First-principles data

LAK on r2SCAN geometries gives a Ga atom (bonded to 4 O; 3.55 Å from the defect) at an O vacancy holding two H (charge +2; as one H on metal and a hydroxyl; the missing O was bonded to 2 In and 2 Zn; nearest metals In at 2.0 Å, In at 2.2 Å, Zn at 2.2 Å, Zn at 2.3 Å and Ga at 3.4 Å) in a-InGaZnO₄ (low density, 5.24 g/cc) (remark: such values missed their lab check; a learned potential made the glass) a ⁷¹Ga quadrupolar coupling constant C_Q of -23.6 MHz.